dielectric-dependent PBE0 run on GaN–amorphous Mg0.5Si0.5O1.29N0.14 interface (remark: a learned potential made the glass) finished: calculated insulator bandgap Eg = 6.702 eV
dielectric-dependent PBE0 run on amorphous Si0.8B0.2O1.9 on GaN (remark: a learned potential made the glass) finished: calculated insulator bandgap Eg = 10.119 eV